At the LDA level, orthorhombic HfTi2Pt (space group #40) shows a calculated band gap E_g of 0.00 eV.
At the vdW-DF-cx level, trigonal Ta2ReS2Se4 (space group #156) shows a ΔH_f of -0.73 eV per atom.
At the HSE06+D3 level, monoclinic CdClI (space group #10) shows a relative energy E_rel (reference: C2/m ordering) of 4.593 meV atom⁻¹.
At the HSE level, tetragonal SrMg2Ag2 (space group #139) shows a lowest q = 0 optical phonon frequency ν_opt (minus sign if imaginary) of 78.05 cm⁻¹.
According to MS1, TiIr2 (space group Cmcm) (remark: doubtful: it includes the strain energy of another functional's geometry) has a ΔH_f of -0.60 eV per atom.
According to GGA-PBEsol, tetragonal Ba3YZn4 (space group #123) has a density of states N(E) averaged over approximately E_F ± 0.2 eV of 0.778 states/eV per atom.
At the LDA level, Ta3W2Ru (space group Cmmm) shows a density of states N(E) averaged over approximately E_F ± 0.4 eV of 0.513 states/eV per atom.
At the r²SCAN level, Sr2CdO2I2 (space group C2/m) shows a Θ_D (elastic) of 189.7 K.
According to GLLB-SC, monoclinic RbKCu4Cl4I2 (space group #6) (under biaxial strain of +4.5% in the (100) plane, other dimensions fixed) has a calculated band gap E_g of 4.52 eV.
According to GGA-PBEsol, orthorhombic Ti2N2S (space group #36) (-1% [001] uniaxial strain) has a volume of 17.6 Å³ per atom.
At the PET-MAD-S 1.6 (machine-learned potential) level, rhombohedral Ca3MgC4N8 (space group #166) (remark: without LO-TO splitting) shows a highest Γ-point phonon frequency of 2007 cm⁻¹.
According to r²SCAN, Al2Zr2Se3S3 (space group Pm) (on the lattice of Sc2Zr2Se3S3) has a calculated band gap E_g of 0.00 eV.
According to LDA, trigonal InGa5AsP5 (space group #156) has a CBM effective mass of 0.11 m_e.
At the HSE level, cubic CaY2O4 (space group #227) shows a bulk modulus of 120 GPa.
According to r²SCAN, tetragonal Ba5AuZn4 (space group #123) (-0.75% [100] uniaxial strain) has a density of states N(E) averaged over approximately E_F ± 0.2 eV of 0.855 states/eV per atom, an energy difference ΔE with respect to the unstrained lattice of 0.186 meV atom⁻¹ and a tension-positive uniaxial stress of -0.290 GPa.
At the rev-vdW-DF2 level, trigonal Hf2Sn3Te10 (space group #164) ((0001) biaxial strain, ε = -1%) shows a density of states N(E) averaged over approximately E_F ± 0.4 eV of 0.460 states/eV per atom, an energy difference ΔE with respect to the unstrained lattice of 1.653 meV atom⁻¹ and an average in-plane normal stress (+ tensile, − compressive) of -0.693 GPa.
At the WC level, cubic VPt (space group #221) shows a reflectance (589 nm) of 57.34 %, an optical constant k at λ = 589 nm of 2.819, an index of refraction at 193 nm of 1.306 and an optical constant k at λ = 193 nm of 1.774.
At the PET-OMAD-S (machine-learned potential) level, orthorhombic Ag2Tl (space group #63) (remark: without LO-TO splitting) shows a highest Γ-point phonon frequency of 142 cm⁻¹.
At the GGA-PBEsol level, FeCo6Pt7 (space group C2/m) (+1% biaxial strain in the (001) plane) shows a volume of 13.1 Å³ per atom.
At the PET-MAD-S 1.6 (machine-learned potential) level, trigonal GeSi5 (space group #156) (+1.2% [11-20] uniaxial strain) shows an energy difference ΔE with respect to the unstrained lattice of 1.327 meV atom⁻¹ and a tension-positive uniaxial stress of 1.687 GPa.
At the GW (G0W0@r²SCAN) level, monoclinic HfZrMo4O16 (space group #5) ((001) biaxial strain, ε = +0.5%) shows a calculated band gap E_g of 4.58 eV.
According to GAM, SbB2NAs2 (space group Imm2) has a volume of 16.3 Å³ per atom.
At the r²SCAN level, cubic W6IrRh (space group #200) shows a density of states N(E) averaged over approximately E_F ± 0.2 eV of 0.946 states/eV per atom.
According to SG4, orthorhombic Ga2B3As3Sb2 (space group #44) (at the lattice parameters of Al2B3As3Sb2) has a density of states N(E) averaged over approximately E_F ± 0.2 eV of 0.110 states/eV per atom.
According to HSE06+D3(BJ), monoclinic C7H8Se (space group #4) has a calculated minimum direct band gap of 4.223 eV.
According to r²SCAN, orthorhombic TiNi3Al5 (space group #44) has a calculated band gap E_g of 0.00 eV.
At the mTASK level, orthorhombic GaB2As2Sb (space group #44) (under biaxial strain of +1% in the (100) plane, other dimensions fixed) shows a calculated band gap E_g of 0.00 eV.
At the r²SCAN level, rhombohedral lithium thioantimonite (Li3SbS3) (space group #148) ((0001) biaxial strain, ε = -1%) shows a volume of 20.6 Å³ per atom.
At the GGA-PBEsol level, tetragonal W5Rh (space group #123) shows a lowest q = 0 optical phonon frequency ν_opt (minus sign if imaginary) of 89.23 cm⁻¹.
At the PET-MAD-S 1.6 (machine-learned potential) level, rhombohedral Hg2Zn3SSe4 (space group #160) shows a ΔH_f of -0.61 eV per atom.
According to r²SCAN, trigonal dicobalt carbide (Co2C) (space group #162) has a density ρ of 8.082 g/cc, an average nearest-neighbor distance of 1.881 Å, a cell length a of 4.649 Å, a lattice constant c of 4.277 Å and a C-site bond length averaged over the 6 nearest neighbours of 1.887 Å. Experimentally, Co2C (Pnnm) has a density of 7.76 g/cm³.
At the LDA level, trigonal ordered Hf0.5Ti1.5Sn (space group #164) (ordered P-3m1 structure with 43% unlike-atom pairs) shows a calculated band gap E_g of 0.00 eV.